{"compound": "ZrTiNi4Si12", "space_group": "C2/m", "method": "DFT (LDA)", "remark": "doubtful: it includes the strain energy of another functional's geometry", "alloy formation enthalpy from the Immm parent compounds TiNi₂Si₆ and ZrNi₂Si₆ [meV per atom]": 8.995}